Calculated properties

With ωB97M-V//ωB97X-D3(BJ), we obtain for gaseous Ti(CH2tBu)Cl3 (name: trichloro(neopentyl)titanium) (remark: the ion is at best metastable) a ΔE$_{relax}$ (cation, neutral geometry → cation geometry) of -0.76 eV.

Calculations on I(ads) as an atomic adsorbate on Si-terminated Mo$_{5}$Si$_{3}$(110) with optB88-vdW//rev-vdW-DF2 (remark: the same calculation in rev-vdW-DF2 missed its lab check) yield a chemisorption or physisorption energy (negative if bound) of -3.08 eV and an E$_{f}$ (vs. HI(g), H$_{2}$(g)) of -2.00 eV.

Calculations on Ge–N bond cleavage in GeF$_{3}$-NHGe(OH)$_{3}$ (a cluster model of an oxidized germanium nitride surface) by OH⁻ in aqueous solution (1 M etchant, 3 more waters treated explicitly, associative channel) with PBE0-D3(BJ)/SMD//B3LYP-D4 (remark: this method missed its lab check) yield a Δ‡G at 25 °C (greatest increase from the reactants or any preceding local minimum) of 37.4 kJ mol⁻¹ and a log10 of the per-bond transition state theory rate in s⁻¹ at 25 °C in 1 M etchant of 6.2.

Calculations on a palladium-on-titanium substitution in rutile titanium(IV) oxide [P4$_{2}$/mnm] (charge +1, spin 1/2, about C1 symmetry, nucleus: Ti with 6 O at 1.82 to 2.19 Å, 2.19 Å from the atom with the most spin) with r2SCAN on HSE06 geometries (remark: not checked against measurements; a lower, rearranged state exists) yield a ⁴⁷Ti quadrupolar coupling constant of -17.4 MHz.

Calculations on Si–Si scission by NH$_{2}$O⁻(aq) at SiF$_{2}$-Si in a Si(100) cluster model (edge site, H-terminated Si10 cage) (1 M etchant, 3 more waters treated explicitly, associative channel) with ωB97M-V/SMD//B3LYP-D4 (remark: this method missed its lab check) yield a Δ‡G at 25 °C (greatest increase from the reactants or any preceding local minimum) of 31.6 kJ mol⁻¹ and a log10 of the per-bond transition state theory rate in s⁻¹ at 25 °C in 1 M etchant of 7.3.

Calculations on the aqueous cleavage of the Si-O bond of Si-OH at a corner of the cage Si4O6, whose other corners bear H (a cluster model of SiO2) by acid hydrolysis with H3O⁺ (3 further explicit waters, etchant at 1 mol/L, associative path) with ωB97M-V/C-PCM//B3LYP-D4 (remark: this method missed its lab check; probably too high, as the hydronium must stay beside the bond) yield an Int3 adduct free energy vs. free reactants (25 °C) of 73.1 kJ mol⁻¹, a relative Gibbs energy of TS4 (Si-O bond breaking, 25 °C, separated reactants set to zero) of 74.7 kJ mol⁻¹ and a ΔG of the product complex vs. separated reactants (25 °C) of 38.8 kJ mol⁻¹.

With RPBE on r2SCAN geometries, we obtain for vacancy-assisted niobium migration in Ru$_{2}$Al$_{3}$ [I4/mmm] (from Nb_Ru plus V_Ru, ground-state pair has Nb moved to the Al sublattice, rich-limit chemical potentials from the elements or vanishing vacancy formation energy, competing compounds neglected) (remark: the same calculation in r2SCAN missed its lab check; an upper bound; diffusion in real samples may be far faster) a Ru-rich activation energy for diffusion via equilibrium vacancies of 5.07 eV and an Al-rich activation energy for diffusion via equilibrium vacancies of 3.39 eV.

With G0W0@ωB97X-D3(BJ)//ωB97X-D3(BJ), we obtain for gaseous RuF3(NH2) (name: amidotrifluororuthenium) (remark: not checked against measurements; a ground state's spin is unsure) a negative of the energy of occupied level 1 relative to vacuum, counted from the highest, degenerate levels grouped of 11.0 eV, a negative of the energy of occupied level 2 relative to vacuum, counted from the highest, degenerate levels grouped of 11.2 eV, a negative of the energy of occupied level 3 relative to vacuum, counted from the highest, degenerate levels grouped of 11.8 eV, a negative of the energy of occupied level 4 relative to vacuum, counted from the highest, degenerate levels grouped of 12.3 eV, a negative of the energy of occupied level 5 relative to vacuum, counted from the highest, degenerate levels grouped of 12.5 eV and a negative of the energy of occupied level 6 relative to vacuum, counted from the highest, degenerate levels grouped of 12.9 eV.

Calculations on a single Bi atom adsorbed on clean InP(110) (unreacted with the surface) with rev-vdW-DF2 (remark: the same calculation in r2SCAN+rVV10 missed its lab check) yield a −E$_{ads}$, relative to the free atom (positive for stable adsorption) of 2.11 eV.

Calculations on mixed H/Cl-terminated Ge(111), made from the one-H-per-top-Ge-atom surface by replacing 0.8 H per nm² with Cl (1.25 nm² supercell) with r2SCAN+rVV10 (remark: this method missed its lab check on level shifts) yield an E$_{v}$ of the slab's upper half relative to E$_{vac}$ of -4.84 eV and a lowest empty level of the top half of the slab, measured from vacuum of -4.04 eV.

With LAK on r2SCAN geometries, we obtain for an O atom (bonded to 3 In and 1 Zn; 3.95 Å from the defect) at an O vacancy holding two H (charge +2; as one H on metal and a hydroxyl; the missing O was bonded to 4 In; nearest metals In at 2.1 Å, In at 2.3 Å, In at 2.3 Å, In at 2.7 Å and Zn at 3.7 Å) in amorphous In-Zn oxide (In:Zn = 2:1) (remark: such values missed their lab check; a learned potential made the glass) a ¹⁷O NMR quadrupolar coupling parameter C_Q of 2.97 MHz.

With DD-r2SCAN, we obtain for the complex formed by an indium vacancy defect and a nitrogen-on-oxygen substitution in cubic diindium trioxide (6-fold O-coordinated In site, mean distance 2.19 Å, total magnetic moment 0 μB for q = +2 and 1 μB for q = +1) (remark: it has rearranged away from the named sites; one charge is never the lowest (negative U); the host also self-traps holes; from an extrapolated curve; such barriers missed their lab check, and real ones can be far lower) an E$_{b}$ (Marcus), hole capture, q = +1 of 0.18 eV.

With transition-state theory with Eckart tunneling on r2SCAN-D4//ωB97X-D3(BJ), we obtain for the gas-phase insertion Pt(MeCp)(CH3)3 + GeH2 → Pt(GeH2CH3)(MeCp)(CH3)2 (remark: the same calculation in ωB97M-V missed its lab check on rates; part of the path wasn't followed, so the barrier may be higher; overstated, as the saddle lies below the reactants; may be far slower at low pressure) a common logarithm of the high-pressure limiting rate coefficient in cm³ molecule⁻¹ s⁻¹ at 100 °C of -9.6, a common logarithm of the high-pressure limiting rate coefficient in cm³ molecule⁻¹ s⁻¹ at 200 °C of -9.8, a common logarithm of the high-pressure limiting rate coefficient in cm³ molecule⁻¹ s⁻¹ at 300 °C of -10.3 and a common logarithm of the high-pressure limiting rate coefficient in cm³ molecule⁻¹ s⁻¹ at 400 °C of -10.7.

Calculations on germanium(II) telluride [R3m] (polar rhombohedral structure, in uniaxial strain normal to (10-10), lateral lattice held) with r²SCAN yield a strain energy at 4.5% tensile strain of 10.6 meV per atom and a strain energy at 6% tensile strain of 14.0 meV per atom.

With r²SCAN, we obtain for an O atom (bonded to 2 In and 1 Ga; 3.92 Å from the defect) at an O vacancy holding one H (charge -1; as H on metal; the missing O was bonded to 1 In, 1 Ga and 2 Zn; nearest metals Ga at 1.8 Å, Zn at 1.8 Å, In at 2.4 Å, Zn at 2.4 Å and Ga at 2.6 Å) in amorphous In-Ga-Zn oxide (In:Ga:Zn = 3:2:1) (remark: such values missed their lab check; a learned potential made the glass; it may ionize in a larger cell; metals trap two of the electrons, and in HSE06 such forms are almost never as stable as charge +1) a ¹⁷O NMR quadrupolar coupling parameter C_Q of 3.59 MHz and an asymmetry η$_{Q}$ of the quadrupole coupling tensor of 0.40.

With RPBE, we obtain for a 6-atom iron nucleus on the clean RuO$_{2}$(110) surface (unreacted with the surface) (remark: the same calculation in r2SCAN+rVV10 missed its lab check; rests on an intact structure that is metastable against reacting with the surface; the slab's magnetism may be an artefact) a heaped or upright minus flat-lying energy difference of 0.00 eV.

Calculations on a ferroelectric Pca2_1 Hf$_{0.5}$Zr$_{0.5}$O$_{2}$(001) film sandwiched between W(110) electrodes under short-circuit conditions (8 cation planes thick, ordered alloy, bcc W strained to fit the film, abrupt single-domain model, polarization counted from cubic fluorite, with 1/2 O removed and 1/2 N added for each outermost cation at its top interface, at the top electrode) with PBEsol with a finer k-mesh on r2SCAN+rVV10 geometries (remark: the same calculation in r2SCAN+rVV10 missed its lab check; includes any change in the interface's bonding) yield a change in electron Schottky barrier height on polarization reversal (P away from minus toward the electrode) of 0.29 eV.

With ωB97M-V//ωB97X-D3(BJ), we obtain for Nb(OH)F4 + H2O → Nb(OH)2F3 + HF (gas-phase protonolysis) (remark: this method missed its lab check on activation energies; the saddle lies below the separated products) an enthalpy of activation at 298 K (singlet pathway, from separated reactants) of 3.9 kJ mol⁻¹.

With HSE, we obtain for Ga on Zr's site next to Si on Zr's site in monoclinic ZrO2 [P21/c] (in its lowest form at each charge) (remark: not checked against measurements) a ΔE^f (q = -1, E$_{F}$ = E$_{v}$, hydrostatic, ΔV/V$_{0}$ = -1.5%) of -41 meV, a ΔE^f (q = -1, E$_{F}$ = E$_{v}$, hydrostatic, ΔV/V$_{0}$ = +1.5%) of 54 meV, a formation energy at -2% (001) biaxial strain relative to the unstrained crystal, charge state -1, Fermi level at the valence band maximum of -565 meV, a formation energy at +2% (001) biaxial strain relative to the unstrained crystal, charge state -1, Fermi level at the valence band maximum of 338 meV, a change in defect formation energy at -1% strain under uniaxial stress along [100], charge state -1, Fermi level at the VBM of -56 meV and a change in defect formation energy at +1% strain under uniaxial stress along [100], charge state -1, Fermi level at the VBM of 61 meV.

With rev-vdW-DF2, we obtain for P in place of one Si atom 0.7 Å below the Si/Ti-terminated TiSi(210) surface (axes b < c < a) (remark: this method missed its lab check on pure metals) a ΔE for host + PH$_{3}$(g) → host with P in place of one Si + 3/2 H$_{2}$(g) + Si(s) of -1.07 eV and an energy of the impurity at this site relative to the same kind of site 5.0 Å deep (negative means more stable here) of -0.22 eV.

With r²SCAN, we obtain for an O atom (bonded to 2 In and 1 Ga; 2.59 Å from the defect) at an O vacancy holding one H (charge +1; as H on metal; the missing O was bonded to 2 In and 1 Ga; nearest metals Ga at 1.9 Å, In at 2.1 Å, In at 2.4 Å, Ga at 3.0 Å and In at 3.1 Å) in amorphous InGaO_x (In/Ga = 2/1) (remark: not checked against measurements; a learned potential made the glass; without the cell's charged background, about 0.2 eV higher per unit of positive charge; with the core hole its sign may differ) an O 1s binding energy shift without final-state effects, relative to the O average in the defect-free film of -0.12 eV and an initial-state O 1s core-level binding energy shift relative to the same atom in the defect-free structure of 0.30 eV.

Calculations on SeCl(NiPr$_{2}$)⁻(g, loosely bound complex) → SeCl⁻(g) + NiPr$_{2}$(g) with ωB97M-V//ωB97X-D3(BJ) (remark: not checked against measurements) yield a dissociation energy at 0 K of 1.72 eV.

With HSE, we obtain for a bismuth-on-aluminum substitution in rhombohedral lanthanum aluminium oxide (remark: spin-orbit coupling matters here, and is left out; r2SCAN misplaces the host's 4f levels; the host's gap may be too narrow) a transition level (+2/0) above E$_{v}$ of 2.96 eV and a transition level (+2/0) below E$_{c}$ of 2.51 eV.

Calculations on the complex formed by a magnesium-on-aluminum substitution and a germanium-on-aluminum substitution in aluminium nitride (lowest formation energy configuration for each q) with r²SCAN (remark: the pair may not be bound; not checked against measurements) yield a transition level (0/−2) above E$_{v}$ of 4.55 eV, a rate of change with pressure of E$_{T}$ − E$_{V}$ for the (0/-2) level of 29 meV/GPa and a pressure coefficient of the energy separation from the (0/-2) level up to the CBM of 13 meV/GPa.